Calculated properties

Nb<sub>3</sub>Co<sub>2</sub>Cu (P-3m1); WC; DOS within ~0.2 eV of E<sub>F</sub> 0.860 states/eV per atom
La<sub>2</sub>PdTe (R-3m); HSE03; DOS within ~0.2 eV of E<sub>F</sub> 0.487 states/eV per atom; average v<sub>F</sub> 2.036 10⁵ m/s; Voigt–Reuss–Hill shear modulus 19.13 GPa; Hill Young's modulus E<sub>H</sub> 51.47 GPa; C<sub>11</sub> 79.16 GPa; C<sub>12</sub> 38.11 GPa
NbZnCu<sub>4</sub> (F-43m); HSE06; DOS within ~0.2 eV of E<sub>F</sub> 0.600 states/eV per atom; Voigt–Reuss–Hill shear modulus 54.01 GPa; Hill Young's modulus E<sub>H</sub> 144.0 GPa; C<sub>11</sub> 186.7 GPa; C<sub>12</sub> 121.7 GPa; C<sub>44</sub> 75.95 GPa
Sc3In2Al (P4/mmm); AM05; DOS within ~0.2 eV of E<sub>F</sub> 0.867 states/eV per atom
ScRh<sub>2</sub>NiB (P4/mmm), (110) biaxial strain, ε<sub>∥</sub> = +3%, ε<sub>⊥</sub> = 0; PBEsol; DOS within ~0.2 eV of E<sub>F</sub> 0.072 states/eV per atom; E<sub>strain</sub> 30.92 meV/atom; mean biaxial stress (tension positive) 12.03 GPa
TaNi<sub>2</sub>Si<sub>2</sub> (I4/mmm); LDA; DOS within ~0.2 eV of E<sub>F</sub> 0.475 states/eV per atom
RuIrGe<sub>2</sub> (P4/mmm), with the lattice vectors of RuNiGe<sub>2</sub>; r2SCAN; DOS within ~0.2 eV of E<sub>F</sub> 0.572 states/eV per atom; average v<sub>F</sub> 4.185 10⁵ m/s; ħω_p (directional average) 6.744 eV; in-plane Drude plasma frequency 6.746 eV; Drude plasma frequency for light polarized along c 6.742 eV; bulk resistivity × MFP, directional mean 8.570 10⁻¹⁶ Ω m²
La3Ge (I4/mmm), on the lattice of La3Sn; r2SCAN; DOS within ~0.2 eV of E<sub>F</sub> 1.251 states/eV per atom; average v<sub>F</sub> 3.704 10⁵ m/s; ħω_p (directional average) 4.308 eV; in-plane Drude plasma frequency 4.523 eV; bulk resistivity × MFP, directional mean 11.71 10⁻¹⁶ Ω m²; basal-plane ρλ 10.44 10⁻¹⁶ Ω m²
RuCo<sub>2</sub>Ag (P3m1), under 3 GPa; PBEsol; DOS within ~0.2 eV of E<sub>F</sub> 0.899 states/eV per atom; average v<sub>F</sub> 3.272 10⁵ m/s; spin polarization near E<sub>F</sub> -4.45 %; maximum local spin moment 1.713 μ_B
CdGe<sub>2</sub>As<sub>2</sub> (R-3m); HSE06; DOS within ~0.2 eV of E<sub>F</sub> 0.233 states/eV per atom
NbPtSi (P4/nmm); LDA; DOS within ~0.2 eV of E<sub>F</sub> 0.496 states/eV per atom
Ti2V3 (Fmmm); AM05; DOS within ~0.2 eV of E<sub>F</sub> 1.732 states/eV per atom
RuCu<sub>8</sub> (I4/mmm); N12; DOS within ~0.2 eV of E<sub>F</sub> 0.659 states/eV per atom
Ba<sub>2</sub>As (I4/mmm), (100)-plane biaxial strain: -1.5%; PBEsol; DOS within ~0.2 eV of E<sub>F</sub> 0.614 states/eV per atom; E<sub>strain</sub> 4.152 meV/atom; mean biaxial stress (tension positive) -1.262 GPa
Hf<sub>3</sub>SSe<sub>3</sub>Te<sub>2</sub> (P3m1); HSE06+D3(BJ); DOS within ~0.2 eV of E<sub>F</sub> 0.129 states/eV per atom
dinickel boride (I4/mcm), under 8 GPa; r²SCAN-L; DOS within ~0.2 eV of E<sub>F</sub> 0.604 states/eV per atom
La2PtSn3 (Imm2); TM; DOS within ~0.2 eV of E<sub>F</sub> 0.562 states/eV per atom
TaGeSi (Fdd2); r²SCAN+rVV10; DOS within ~0.2 eV of E<sub>F</sub> 0.257 states/eV per atom
NbAu (Pmma); r2SCAN; DOS within ~0.2 eV of E<sub>F</sub> 0.672 states/eV per atom; average v<sub>F</sub> 4.826 10⁵ m/s; ħω_p (directional average) 5.290 eV; bulk resistivity × MFP, directional mean 9.739 10⁻¹⁶ Ω m²
NaO3 (P21), at 20 GPa; PBEsol (remark: doubtful: the cell's symmetry or starting geometry may have kept it from a lower structure); DOS within ~0.2 eV of E<sub>F</sub> 0.534 states/eV per atom
famatinite-type Cu<sub>3</sub>AsSe<sub>4</sub>, sheared by +3% between the [110] and [001] axes; PBEsol; DOS within ~0.2 eV of E<sub>F</sub> 0.340 states/eV per atom; E<sub>strain</sub> 2.001 meV/atom; τ<sub>shear</sub> 0.998 GPa
YTiNb<sub>2</sub>Ge<sub>2</sub> (P4mm), with the lattice vectors of YScNb<sub>2</sub>Ge<sub>2</sub>; PBEsol; DOS within ~0.2 eV of E<sub>F</sub> 0.862 states/eV per atom; ħω_p (directional average) 3.123 eV; in-plane Drude plasma frequency 3.295 eV; Drude plasma frequency for light polarized along c 2.745 eV; bulk resistivity × MFP, directional mean 16.09 10⁻¹⁶ Ω m²; basal-plane ρλ 14.46 10⁻¹⁶ Ω m²
HfMoC2 (R3m); PBEsol; DOS within ~0.2 eV of E<sub>F</sub> 0.079 states/eV per atom
CsCl-type titanium monoaluminide; r2SCAN; DOS within ~0.2 eV of E<sub>F</sub> 0.956 states/eV per atom; average v<sub>F</sub> 3.148 10⁵ m/s; energy difference ΔE with respect to the P4/mmm phase 139.9 meV/atom
Hf<sub>4</sub>Cr (I4/m); HSE06; DOS within ~0.2 eV of E<sub>F</sub> 0.645 states/eV per atom; Voigt–Reuss–Hill shear modulus 51.33 GPa; Hill Young's modulus E<sub>H</sub> 133.6 GPa; C<sub>11</sub> 179.9 GPa; C<sub>12</sub> 79.56 GPa; C<sub>13</sub> 62.39 GPa
MgCu<sub>5</sub> (P-62m); PBEsol; DOS within ~0.2 eV of E<sub>F</sub> 0.300 states/eV per atom; Voigt–Reuss–Hill shear modulus 45.86 GPa; Hill Young's modulus E<sub>H</sub> 121.7 GPa; C<sub>11</sub> 165.3 GPa; C<sub>12</sub> 83.40 GPa; C<sub>13</sub> 81.92 GPa
ScP<sub>2</sub> (P6/mmm); HSE03; DOS within ~0.2 eV of E<sub>F</sub> 0.384 states/eV per atom; average v<sub>F</sub> 9.557 10⁵ m/s
Sb2O2Te (I4/mmm); LDA; DOS within ~0.2 eV of E<sub>F</sub> 0.107 states/eV per atom
Ru<sub>2</sub>AgCu<sub>3</sub> (Amm2); PBEsol; DOS within ~0.2 eV of E<sub>F</sub> 1.213 states/eV per atom; Voigt–Reuss–Hill shear modulus 52.40 GPa; Hill Young's modulus E<sub>H</sub> 144.4 GPa; Voigt-Reuss-Hill Poisson ratio ν<sub>VRH</sub> 0.378; aggregate compressional wave velocity V<sub>P</sub> 5.043 km s⁻¹; v<sub>t</sub> (polycrystal) 2.231 km s⁻¹
CrIr<sub>3</sub> (Pm-3m); LDA; DOS within ~0.2 eV of E<sub>F</sub> 0.742 states/eV per atom; average v<sub>F</sub> 5.432 10⁵ m/s; spin polarization near E<sub>F</sub> 35.93 %; maximum local spin moment 1.367 μ_B
Ta2MoN3 (R32); r²SCAN+SOC; DOS within ~0.2 eV of E<sub>F</sub> 0.366 states/eV per atom
TaSi (Pnma), -1% [001] uniaxial strain; r²SCAN+SOC; DOS within ~0.2 eV of E<sub>F</sub> 0.475 states/eV per atom; E<sub>strain</sub> 1.730 meV/atom; uniaxial stress (+ tensile, − compressive) -3.715 GPa